Calculated properties

Task: estimate the r2SCAN+U result for VO₂ (space group Pbca, no. 61).
Answer: average on-site IFC (V) 368 N/m and average on-site IFC (O) 220 N/m